Calculated properties

When pyridine adsorbed on Pt(111), with a quarter layer of O in fcc hollows (2×2) (coverage 0.94 per nm², intact) is calculated with vdW-DF2 (remark: at best metastable, as a reacted form is lower in r2SCAN+rVV10), the minimum N-Pt distance between adsorbate N and surface Pt is 2.24 Å.